1. isolated Mo adatom on Ru(0001) whose top layer contains Sn at a fraction of 1/4: r²SCAN+rVV10 (remark: not checked against measurements; the slab's magnetism may be an artefact; the added element's arrangement is assumed) ΔE_hop, easy direction 1.650 eV, surface exchange barrier 1.875 eV
2. a single W adatom on one layer of pseudomorphic Mo on W(110): RPBE (remark: not checked against measurements; the added element's arrangement is assumed) ΔE_hop, easy direction 0.713 eV
3. single Rh adatom on a pseudomorphic Rh monolayer on Ir(111): PBEsol (remark: not checked against measurements; functionals disagree on its spin; the added element's arrangement is assumed) ΔE_hop, easy direction 0.163 eV
4. single Cu adatom on a 2-ML pseudomorphic Zn film on Cu(111): RPBE (remark: not checked against measurements; the adatom is metastable, as it's lower once it enters or rearranges the surface; the added element's arrangement is assumed) ΔE_hop, easy direction 0.039 eV
5. a single W adatom on two layers of pseudomorphic W on Mo(110): PBEsol (remark: not checked against measurements; the added element's arrangement is assumed) ΔE_hop, easy direction 0.942 eV
6. a single Mo adatom on Co(0001) with Sb in a quarter of its top layer: r²SCAN+rVV10 (remark: not checked against measurements; the adatom is metastable, as it's lower once it enters or rearranges the surface; the added element's arrangement is assumed) ΔE_hop, easy direction 0.603 eV, surface exchange barrier 0.718 eV
7. Ag adatom on Ta(110): r²SCAN+rVV10 (remark: this method missed its lab check on barriers) ΔE_hop, easy direction 0.283 eV
8. one adsorbed Co atom on the bare (100) surface of MgO: HSE06//r²SCAN+rVV10 (remark: the same calculation in r2SCAN+rVV10 missed its lab check on barriers) ΔE_hop, easy direction 0.622 eV
9. single Mo adatom on bare Ti-terminated TiN(111): rev-vdW-DF2 (remark: the same calculation in r2SCAN+rVV10 missed its lab check on barriers; the search for paths was incomplete; a saddle lies slightly off the traced path; the program warned about an electronic state) ΔE_hop, easy direction 0.208 eV